Calculated properties

Crystal  Case  Functional  Wiberg bond order between the central Ga and the leaving P  Intrinsic atomic orbital (IAO) charge on the Ga center [e]  Partial charge on the leaving phosphorus from intrinsic atomic orbital analysis [e]  WBI of the forming Ga–O bond
transition state in the aqueous cleavage of the Ga-P bond of GaCl2(H2O)-PH2 (a cluster model of GaP) by OH⁻  3 further explicit waters, etchant at 1 mol/L, hydrolysis; at this point: Ga-O forms, Ga-P breaks and H transfer  ωB97M-V/SMD//B3LYP-D4  0.25  0.98  -0.62  0.44